Simulation summary

* cubic SiSn in I213, (001)-oriented surface, H-capped slab of thickness 14.3 Å: HSE06 density of states within about 0.2 eV of the Fermi level 0.131 states/eV per atom
* NbNiSn in F-43m: mBEEF density of states within about 0.2 eV of the Fermi level 1.141 states/eV per atom, mean Fermi velocity 2.412 10⁵ m/s
* cubic LaYAg2 in Fm-3m, (110)-oriented surface, d_slab = 13.0 Å: r2SCAN+SOC density of states within about 0.2 eV of the Fermi level 0.882 states/eV per atom
* BaIn4Bi2 in P42/mnm, (001) surface, 8.0 Å film: LDA density of states within about 0.2 eV of the Fermi level 0.377 states/eV per atom
* orthorhombic Sc2SiSe in Cmcm: HSE06 density of states within about 0.2 eV of the Fermi level 0.357 states/eV per atom
* rhombohedral BaAuGa2 in R-3m, (11-20)-oriented surface, d_slab = 4.4 Å: PBEsol density of states within about 0.2 eV of the Fermi level 1.081 states/eV per atom
* tetragonal copper germanide in I4/mmm, (100)-oriented surface, d_slab = 7.3 Å: PBEsol density of states within about 0.2 eV of the Fermi level 0.361 states/eV per atom
* In2Sn7 in P-31m, (10-10) surface, 19.7 Å film: BEEF-vdW (remark: doubtful) density of states within about 0.2 eV of the Fermi level 0.543 states/eV per atom
* monoclinic Ag2Cu2TeO6 in C2/m, (010)-oriented surface, d_slab = 13.2 Å: PBEsol (remark: not the ground state) density of states within about 0.2 eV of the Fermi level 0.371 states/eV per atom, spin polarisation near the Fermi level -18.96 %, largest spin moment on one atom 0.534 μB
* monoclinic MoReS3Se in P2/m, 2D form, layer count 4: v2-sregTM density of states within about 0.2 eV of the Fermi level 0.509 states/eV per atom
* Sc2GaSn3, slab model of the (001) surface, ca. 8 Å thick, in the ordered crystal's own setting, outermost Sn sites occupied by Ge: HSE06 (remark: doubtful) density of states within about 0.2 eV of the Fermi level 0.792 states/eV per atom
* cubic La2NiGa6 in Fm-3m, (111)-oriented surface, d_slab = 5.1 Å: BEEF-vdW density of states within about 0.2 eV of the Fermi level 0.719 states/eV per atom